Task: estimate the ωB97M-V//ωB97X-D3(BJ) result for dissociative ionization of gaseous Al(SH)$_{3}$ to Al(SH)$_{2}$⁺ + SH + 2e⁻ by electron impact (remark: not checked against measurements).
Answer: thermochemical threshold energy at 0 K 11.06 eV

Q: What does DFT (r2SCAN) give for an O atom (bonded to 1 In and 2 Ga; 2.53 Å from the defect) at interstitial H (charge +1; as a hydroxyl; nearest metals Zn at 2.3 Å, Zn at 2.4 Å, In at 2.5 Å, Ga at 2.7 Å and Ga at 3.4 Å) in amorphous InGaZnO$_{4}$ with a low mass density of 5.53 g cm⁻³ (remark: such values missed their lab check; a learned potential made the glass)?
A: The quadrupole coupling C_Q of ¹⁷O is 4.64 MHz and the field-gradient asymmetry η is 0.72.

Task: estimate the r²SCAN+rVV10 result for an N atom (bonded to 2 C and Hf, and to Ti of the surface; N-C 1.46 Å, N-Hf 2.10 Å, N-surface Ti 2.39 Å) of intact adsorbed Hf(NMe2)4 on bare TiN (100) substrate (coverage 0.86 × 10¹⁴ cm⁻²).
Answer: height above the adsorbate-free surface's top heavy atom 2.3 Å

Q: What does B2GP-PLYP-D3(BJ)//ωB97X-D3(BJ) give for gaseous Si(NMe2)2(OEt) (name: bis(dimethylamido)(ethoxo)silicon) (remark: not checked against measurements)?
A: The vertical ionization energy is 6.64 eV, the adiabatic ionization energy is 5.13 eV, the vertical electron affinity is 0.22 eV, the adiabatic electron affinity is 1.05 eV and the anion vertical detachment energy is 1.74 eV.

Task: estimate the DFT (r2SCAN) result for molybdenum (space group Im-3m) ([100] tensile test at a constant confining pressure of 8 GPa, other stresses relaxed, stress and strain measured from the hydrostatically compressed state).
Answer: transverse strain (along [010], at 15% tensile strain) -4.3 %

Q: What does r²SCAN+rVV10 give for the reaction O-[C6H15Si]* + HfCp(NMe2)3 → O-Hf(C5H5)(NMe2)2* + [C6H15Si]NMe2 (HfCp(NMe2)3 = (cyclopentadienyl)tris(dimethylamido)hafnium) at a full inhibitor layer of butyl(dimethylamino)dimethylsilane (bound by SiMe2(nBu)(NMe2) + H* → SiC6H15* + C2H7N; 2.1 per nm²) on amorphous SiO$_{2}$ with 4.1 OH/nm² (in-plane cell area 1.45 nm²) (remark: not checked against measurements; a spectator ligand has slipped on or left its metal; one patch of a glass that a learned potential made; the slab has a lower form)?
A: The reaction energy (from the separated reactants to the adsorbed products) is 1.66 eV.

Q: What does rev-vdW-DF2//r²SCAN+rVV10 give for a full inhibitor layer of phenol (bound by phenol → C6H5O* + ½ H2) on bare Cu(111) (1.48 nm² cell, 4.7 molecules per nm²) (remark: r2SCAN+rVV10 missed its lab check on layers' densities and losses; the full layer is bonded otherwise than a lone molecule)?
A: The mean reaction energy per molecule is -0.41 eV and the reaction energy of putting back the most weakly held molecule is -0.49 eV.

Task: estimate the transition-state theory on r²SCAN+rVV10 result for the reaction O-H* + B2H6 → O-B2H5* + H2 on amorphous Al$_{2}$O$_{3}$ with 7.2 OH/nm² (A = 1.11 nm², P = 10 Pa) (remark: this method missed its lab check on sticking probabilities; a higher saddle may lie on the way; includes a surface proton's move; one patch of a glass that a learned potential made; other bonds change too; the slab has a lower form).
Answer: log10 of the net rate per site in s⁻¹, ignoring competing reactions (150 °C) -1.9, log10 of the net rate per site in s⁻¹, ignoring competing reactions (250 °C) -1.4, log10 of the net rate per site in s⁻¹, ignoring competing reactions (350 °C) -1.0 and log10 of the net rate per site in s⁻¹, ignoring competing reactions (450 °C) -0.6